Computed values

Calculations on H2O2 adsorbed on bare β-Si3N4(0001) (coverage 0.67 per nm², intact) with r²SCAN+rVV10 (remark: the surface is metastable, as it has a lower form; at best metastable, as a reacted form is lower in r2SCAN+rVV10) yield an energy cost of deforming the surface to its adsorbed geometry of 0.28 eV, a deformation energy of the adsorbate of 0.24 eV, an E_int between the deformed adsorbate and surface of -2.57 eV, a nonlocal correlation contribution to the adsorption energy (dispersion) of -0.17 eV, a change in vibrational zero-point energy (ZPE) due to adsorption of 0.06 eV and a highest adsorbate harmonic frequency of 3624 cm-1.